compound, space group, system, method, result
hexagonal GaCo₃Ge₂, P6/mmm, -, DFT-r2SCAN, density 7.90 g/cm³; energy above competing phases 7 meV/atom; cohesive energy 4.24 eV/atom; states at Fermi level 0.34 per eV per atom
tetragonal Pt₄Sr₂Si₂As, I4̄m2, -, DFT-r2SCAN, shear modulus 43 GPa; Young's modulus 116 GPa
tetragonal Pt₅Sc₆, I4/mmm, -, r2SCAN+rVV10, shear modulus 43 GPa; Young's modulus 115 GPa
triclinic LiNa₃TeO₅, P1̄, atoms: as cut, G0W0 from r2SCAN, theoretical band gap by G0W0 5.63 eV
YTa3O9, P21, -, DFT-r2SCAN, magnetic moment 0.00 μB/atom
orthorhombic ZnDyKSe₃, Cmcm, -, "the study of doping limits (r2SCAN+rVV10, against HSE06's band edges)", p-type doping limit above the valence-band top 0.05 eV; n-type doping limit below the conduction-band bottom 0.55 eV; lower doping limit 0.05 eV
rhombohedral AlZnSbTe, R3m, -, r2SCAN+rVV10, density 4.94 g/cm³; energy above competing phases 12 meV/atom; cohesive energy 3.06 eV/atom
tetragonal Pt₃Rh, I4/mmm, "neutral Rh monovacancy, Rh-rich", DFT-r2SCAN, formation energy 1.05 eV
Fe3Co4Ga, Im-3m, -, DFT-r2SCAN, largest atomic moment 3.05 μB; magnetisation 1.89 T; size of the spin polarisation at Fermi level 64 %; lead of parallel spins over the best other order 199 meV per magnetic atom
monoclinic YNaI₄, P2/m, -, DFT-HSE06, theoretical band gap 3.36 eV
monoclinic BeAg₂SiS₄(010) surface, Pc, -, DFT-r2SCAN, ionization potential 6.21 eV
B2 GaRu(221) surface, -, -, DFT-r2SCAN, surface energy 2.15 J/m2